| Formula | Space group | Case | Functional | Remark | Result |
|---|---|---|---|---|---|
| MoReS4 | P-6m2 | at 4 GPa | DFT (LDA) | - | density of states within about 0.2 eV of the Fermi level 0.483 states/eV per atom |
| MoPd2NiGe2 (molybdenum palladium nickel germanide) | P-4m2, No. 115 | -1.6% biaxial strain in the (100) plane | DFT-r2SCAN | doubtful: the cells may differ in a second way, such as a distortion that only some of them made, so their differences needn't come from the stated change | density of states within about 0.2 eV of the Fermi level 0.962 states/eV per atom; energy relative to the unstrained cell 3.051 meV/atom |
| Ta2MoN3 (tantalum molybdenum nitride) | P-6, No. 174 | on the lattice of Ta2NbN3 | MS2 | - | density of states within about 0.2 eV of the Fermi level 0.421 states/eV per atom |
| Al-W-Mo compound AlWMo | Imm2, No. 44 | at 8 GPa | DFT-PBE | - | density of states within about 0.2 eV of the Fermi level 0.619 states/eV per atom; mean Fermi velocity 4.981 10⁵ m/s |
| NiAs-type NiTe | P63/mmc | - | DFT-r2SCAN | doubtful | density of states within about 0.2 eV of the Fermi level 0.548 states/eV per atom |
| CsTiCl3 | P63/mmc | -1.5% biaxial strain in the (0001) plane | DFT-r2SCAN | - | density of states within about 0.2 eV of the Fermi level 0.503 states/eV per atom; spin polarisation near the Fermi level 99.99 % |
| Ga4N2PAs | P3m1, No. 156 | +2.25% uniaxial strain along [0001] | PW91 | - | density of states within about 0.2 eV of the Fermi level 0.088 states/eV per atom |
| BaTaTe3 (barium tantalum telluride) | P6_3/mmc, No. 194 | at 1.5 GPa | DFT (LDA) | - | density of states within about 0.2 eV of the Fermi level 0.443 states/eV per atom |
| Ba2SnTiSe6 (barium tin titanium selenide) | Pmm2, No. 25 | - | DFT-PBE | - | density of states within about 0.2 eV of the Fermi level 0.299 states/eV per atom |
| Nb3MoO6 (niobium molybdenum oxide) | R3, No. 146 | - | DFT (LDA) | - | density of states within about 0.2 eV of the Fermi level 0.667 states/eV per atom |
| ZrN | P63/mmc | - | WC | - | density of states within about 0.2 eV of the Fermi level 0.265 states/eV per atom |
| WPI | P-6m2, No. 187 | - | r2SCAN+rVV10 | - | density of states within about 0.2 eV of the Fermi level 0.552 states/eV per atom |
| TaMo3As4 (tantalum molybdenum arsenide) | P-6m2, No. 187 | +1% uniaxial strain along [0001] | MS2 | - | density of states within about 0.2 eV of the Fermi level 0.361 states/eV per atom |
| Zn-Ga compound ZnGa2 | I4/mcm, No. 140 | - | DFT-PBE | - | density of states within about 0.2 eV of the Fermi level 0.338 states/eV per atom |
| Hf3MoN4 (hafnium molybdenum nitride) | Imm2, No. 44 | - | rVV10 | - | density of states within about 0.2 eV of the Fermi level 0.359 states/eV per atom |
| HfMoNbSe6 (hafnium molybdenum niobium selenide) | P3m1, No. 156 | - | DFT (LDA) | - | density of states within about 0.2 eV of the Fermi level 0.456 states/eV per atom |
| hcp iridium | - | - | DFT (LDA) | - | density of states within about 0.2 eV of the Fermi level 1.134 states/eV per atom |
| cubic Laves phase TaCo2 | - | - | DFT-PBE | - | density of states within about 0.2 eV of the Fermi level 1.378 states/eV per atom; spin polarisation near the Fermi level -25.69 %; largest spin moment on one atom 0.410 μB |
| Zr5Al2C3 (zirconium aluminum carbide) | R-3m, No. 166 | -0.8% biaxial strain in the (11-20) plane | AM05 | - | density of states within about 0.2 eV of the Fermi level 0.308 states/eV per atom |
| hcp Al | P63/mmc | +1% biaxial strain in the (0001) plane | DFT-PBE | - | density of states within about 0.2 eV of the Fermi level 0.426 states/eV per atom; mean Fermi velocity 14.71 10⁵ m/s; energy relative to the unstrained cell 1.668 meV/atom; mean in-plane stress, positive in tension 1.296 GPa |
| ordered Ta1.5Nb1.5Zn2 | Amm2, No. 38 | - | DFT-PBEsol | - | density of states within about 0.2 eV of the Fermi level 0.893 states/eV per atom |
| Mn-Fe-Pt-Pd compound MnFePtPd5 | Pmmm, No. 47 | on the lattice of MnFePtNi5 | DFT-PBE | doubtful | density of states within about 0.2 eV of the Fermi level 1.715 states/eV per atom |
| PdNiSi2 (palladium nickel silicide) | P4mm, No. 99 | at 4.5 GPa | DFT-PBE | - | density of states within about 0.2 eV of the Fermi level 0.274 states/eV per atom; mean Fermi velocity 6.449 10⁵ m/s |
| Au2Na | Fd-3m | -1.5% uniaxial strain along [110] | DFT-PBEsol | - | density of states within about 0.2 eV of the Fermi level 0.228 states/eV per atom; energy relative to the unstrained cell 1.327 meV/atom; uniaxial stress, positive in tension -1.567 GPa |
| TiS2 | P-3m1 | +3% biaxial strain in the (0001) plane | DFT (LDA) | doubtful | density of states within about 0.2 eV of the Fermi level 0.183 states/eV per atom |
| Fe-Pd compound Fe3Pd | Pm-3m, No. 221 | - | PW91 | not the ground state | density of states within about 0.2 eV of the Fermi level 1.155 states/eV per atom; mean Fermi velocity 3.023 10⁵ m/s; spin polarisation near the Fermi level -72.63 %; largest spin moment on one atom 2.713 μB |
| GeHfCSn | P3m1, No. 156 | - | DFT-PBE | - | density of states within about 0.2 eV of the Fermi level 0.483 states/eV per atom; mean Fermi velocity 3.708 10⁵ m/s |
| TiRhAl2 | Pmc21 | - | vdW-DF-C09 | - | density of states within about 0.2 eV of the Fermi level 0.833 states/eV per atom |
| Pd-Pb compound PdPb2 | I4/mcm, No. 140 | +1.5% uniaxial strain along [001] | DFT-PBE | - | density of states within about 0.2 eV of the Fermi level 0.524 states/eV per atom; energy relative to the unstrained cell 1.134 meV/atom; uniaxial stress, positive in tension 0.921 GPa |
| PdReTe4 (palladium rhenium telluride) | P-3m1, No. 164 | - | DFT (LDA) | - | density of states within about 0.2 eV of the Fermi level 0.900 states/eV per atom |
| Pd-Al compound PdAl4 | Ccce, No. 68 | - | DFT-r2SCAN | doubtful | density of states within about 0.2 eV of the Fermi level 0.347 states/eV per atom |
| ordered Ta0.2Nb0.8P | R-3m, No. 166 | at 12 GPa | DFT-PBE | - | density of states within about 0.2 eV of the Fermi level 0.698 states/eV per atom |